DFT results

Q: What does LDA give for cubic cadmium telluride (+1.5% biaxial strain parallel to (001), zero out-of-plane strain)?
A: The total energy per atom referenced to zero strain is 4.392 meV/atom and the ⟨σ∥⟩ (tension positive) is 1.350 GPa.

Q: What does PBEsol give for hexagonal zinc silicon nitride [#187]?
A: The volumetric mass density is 4.417 g/cm³, the mean nearest-neighbour (NN) spacing is 1.805 Å, the lattice parameter a is 3.127 Å, the c is 5.393 Å and the ⟨dNN⟩ (Zn site, 3-fold coordination) is 1.805 Å.

Q: What does PET-OMat-S+D3(BJ) (machine-learned potential) give for rhombohedral Ga₃In₂P₅ [#160]?
A: The E_f is -0.28 eV atom⁻¹.

Q: What does PBE+D3(BJ) give for orthorhombic CO₅Sb₂ [#44]?
A: The V/N is 13.0 Å³/atom.